First-principles data

[rev-vdW-DF2] SiCl4/CoSi(100) adsorption system (Co/Si-terminated, 3.4 CO/nm² preadsorbed), periodic surface cell of 1.17 square nanometres: closest Cl(ads)–Co(surf) contact = 2.38 angstrom, longest intra-adsorbate Cl-Si bond length = 2.09 angstrom